DFT results

With r2SCAN + SOC, we obtain for Zn$_2$SnGeN$_4$ in Pmn2$_1$, no. 31 (remark: The undoped crystal's own electrons and holes change the coefficient by 10 μV/K or more up to 10¹⁸ per cm³ at 900 K, and the second set's often at heavier doping and lower temperature too. Those values hang on the gap, and on giving electrons and holes the same relaxation time. r2SCAN usually makes a gap too narrow. HSE06 gives these bands a gap of 1.94 eV) a undoped conductivity over relaxation time (600 K) of 0.00022 ×10¹⁸ per Ω m s and a undoped conductivity over relaxation time (900 K) of 0.012 ×10¹⁸ per Ω m s. With r2SCAN+rVV10, we obtain for BaLaAgTe2S in Cmcm (at 300 K) a cubic forces at classical thermal displacements percent of harmonic of 21, a four phonon percent of heat carrying phonons scattering of 10 and a tunnelling percent of conductivity of 5. With r2SCAN + SOC, we obtain for holes in AgCuTiTe3 in C2/m (remark: The undoped crystal's own electrons and holes change the coefficient by 10 μV/K or more up to 10¹⁹ per cm³ at 300 K, up to 10²⁰ at 600 K and up to 10²⁰ at 900 K, and the second set's often at heavier doping and lower temperature too. Those values hang on the gap, and on giving electrons and holes the same relaxation time. r2SCAN usually makes a gap too narrow. HSE06 gives these bands a gap of 0.46 eV) a highest power factor over relaxation time (300 K) of 9.4 ×10¹⁰ W/(m K² s), a highest power factor over relaxation time (600 K) of 16 ×10¹⁰ W/(m K² s) and a highest power factor over relaxation time (900 K) of 26 ×10¹⁰ W/(m K² s). With HSE06 + SOC, we obtain for LaTe$_2$ (lanthanum telluride) in Pma2, no. 28 a undoped Seebeck coefficient with scattering by density of states (300 K) of 53 μV/K, a undoped Seebeck coefficient with scattering by density of states (600 K) of 95 μV/K and a undoped Seebeck coefficient with scattering by density of states (900 K) of 106 μV/K. Calculations on Y$_2$MoO$_6$ (yttrium molybdenum oxide) in C2/c, no. 15 with DFT (r2SCAN) yield a vibrational free energy (50 K) of 67 meV/atom, a vibrational free energy (100 K) of 66 meV/atom, a vibrational free energy (200 K) of 57 meV/atom, a vibrational free energy (298 K) of 40 meV/atom, a vibrational free energy (600 K) of -46 meV/atom and a vibrational free energy (1000 K) of -216 meV/atom. Calculations on BeAs$_2$ (beryllium arsenide) in C2/c, no. 15 with DFT (r2SCAN) yield a strongest infrared line of 536 cm-1, a strongest infrared line's intensity of 55.4 km/mol, a total infrared intensity of 206 km/mol and a highest polar longitudinal frequency of 599 cm-1. Calculations on p-type conduction in ZnGa$_2$SeS$_3$ in P1, no. 1 with HSE06 + SOC yield a highest power factor over relaxation time (with a coefficient of at least 100 microvolt per K, 300 K) of 11 ×10¹⁰ W/(m K² s). With DFT (r2SCAN), we obtain for melilite-type Ca$_2$MgSi$_2$O$_7$ a highest polar longitudinal frequency of 1095 cm-1. With DFT (r2SCAN), we obtain for KZnB3H12 in No. 146 a highest polar longitudinal frequency of 2563 cm-1. Calculations on NaLi2Sb in Fm-3m (at 300 K) with DFT (r2SCAN) yield a frequency below which heat is carried in 100 nm grains (50%) of 76 cm-1 and a frequency below which heat is carried in 100 nm grains (90%) of 118 cm-1. With DFT (r2SCAN), we obtain for Mg$_2$GaSbO$_6$ in R3, no. 146 (T = 300 K) a lattice thermal conductivity of 12 W/(m K), an isotopically pure lattice thermal conductivity of 13 W/(m K), a lattice thermal conductivity in 100 nm grains of 6.8 W/(m K), a lattice thermal diffusivity of 4.3 mm²/s, an isochoric heat capacity of 2.92 MJ/(m³ K) and a heat capacity weighted anharmonic linewidth percent of frequency of 1.2. Calculations on electrons in Li4As2O7 in P-1 with HSE06 + SOC yield a Seebeck coefficient at 600 K (doping 1e+18 per cm³) of -518 μV/K, a Seebeck coefficient at 600 K (doping 1e+19 per cm³) of -322 μV/K and a Seebeck coefficient at 600 K (doping 1e+20 per cm³) of -143 μV/K. With DFT (r2SCAN), we obtain for intermetallic BaIrCuAl$_5$ in Imm2, no. 44 a phonon energy below which half of the resistivity at 77 K lies of 13 meV. With HSE06 + SOC, we obtain for p-type conduction in ZnCl$_2$ (zinc chloride) in P4$_2$/nmc, no. 137 a highest power factor over relaxation time (300 K) of 13 ×10¹⁰ W/(m K² s), a highest power factor over relaxation time (600 K) of 34 ×10¹⁰ W/(m K² s) and a highest power factor over relaxation time (900 K) of 51 ×10¹⁰ W/(m K² s). Calculations on CaRh$_2$Si$_2$ (calcium rhodium silicide) in I4/mmm, no. 139 with r2SCAN + SOC (remark: The undoped crystal's own electrons and holes change the coefficient by 10 μV/K or more up to 10²¹ per cm³ at 300 K, up to 10²¹ at 600 K and up to 10²¹ at 900 K, and the second set's often at heavier doping and lower temperature too. Those values hang on the overlap, and on giving electrons and holes the same relaxation time. HSE06 gives these bands no gap) yield a undoped carriers of each sign (300 K) of 5.8e+21 per cm³, a undoped carriers of each sign (600 K) of 5.8e+21 per cm³ and a undoped carriers of each sign (900 K) of 5.9e+21 per cm³. With DFT (r2SCAN), we obtain for CuSeO$_4$·H$_2$O in P$\bar{1}$, no. 2 (T = 300 K) a median free path (heat carriers) of 17 nm, a median speed (heat carriers) of 2.4 km/s and a median lifetime (heat carriers) of 6.3 ps. With r2SCAN+rVV10, we obtain for Sr$_3$CaS$_4$ (strontium calcium sulfide) in P4/mmm, no. 123 (T = 600 K) a lattice thermal conductivity of 4.3 W/(m K), an isotopically pure lattice thermal conductivity of 4.3 W/(m K), a lattice thermal conductivity in 100 nm grains of 2.9 W/(m K), a lattice thermal diffusivity of 2.7 mm²/s, an isochoric heat capacity of 1.56 MJ/(m³ K) and a heat capacity weighted anharmonic linewidth percent of frequency of 3.3. Calculations on InAlO$_2$ (indium aluminum oxide) in R$\bar{3}$m, no. 166 (T = 600 K) with DFT (r2SCAN) (remark: These force constants put the top of the spectrum at 704 cm⁻¹, where frozen waves give 798, so the fit is doubtful; metallic, and in good metals electrons carry most of the heat; the lattice part leaves out scattering by electrons, so may be too high) yield a lattice thermal conductivity of 15 W/(m K), an isotopically pure lattice thermal conductivity of 15 W/(m K), a lattice thermal conductivity in 100 nm grains of 11 W/(m K), a lattice thermal diffusivity of 4.7 mm²/s, an isochoric heat capacity of 3.26 MJ/(m³ K) and a heat capacity weighted anharmonic linewidth percent of frequency of 2.4. With DFT (r2SCAN), we obtain for Ba$_2$AlTaO$_6$ (barium aluminum tantalum oxide) in R$\bar{3}$m, no. 166 a highest phonon frequency of 815 cm-1, a mean phonon frequency of 334 cm-1, a Debye temperature of the mean phonon frequency of 641 K, a widest phonon gap of 38 cm-1, a zero point energy of 62.2 meV/atom and an isochoric specific heat at 298 K of 0.338 J/(g K). With r2SCAN+rVV10, we obtain for RbLiCe$_2$S$_4$ (rubidium lithium cerium sulfide) in Cmcm, no. 63 (T = 600 K) a cubic forces at classical thermal displacements percent of harmonic of 27, a four phonon percent of heat carrying phonons scattering of 18 and a tunnelling percent of conductivity of 13. With r2SCAN + SOC, we obtain for electrons in Sc6WO12 in R-3 (remark: The electrons are so heavy that they may hop rather than move in bands, which the calculation assumes) a Seebeck coefficient at 600 K (doping 1e+18 per cm³) of -790 μV/K, a Seebeck coefficient at 600 K (doping 1e+19 per cm³) of -591 μV/K, a Seebeck coefficient at 600 K (doping 1e+20 per cm³) of -392 μV/K and a Seebeck coefficient at 600 K (doping 1e+21 per cm³) of -190 μV/K. With r2SCAN+rVV10, we obtain for Ba$_3$Si$_2$P$_4$ in C2/c, no. 15 (T = 600 K) a frequency below which heat is carried (50%) of 38 cm-1 and a frequency below which heat is carried (90%) of 130 cm-1. With r2SCAN+rVV10, we obtain for Li$_2$Sn(OH)$_6$·2H$_2$O in P2$_1$/c, no. 14 (T = 300 K) a frequency below which heat is carried in 100 nm grains (50%) of 68 cm-1 and a frequency below which heat is carried in 100 nm grains (90%) of 197 cm-1. With DFT (r2SCAN), we obtain for La$_3$ZnO$_6$ (lanthanum zinc oxide) in Cmc2$_1$, no. 36 (remark: has imaginary modes) a most imaginary phonon frequency of -22 cm-1.